r2SCAN run on ZrGa₂Al [I4̄m2, tetragonal] finished: volume = 17.3 Å³ per atom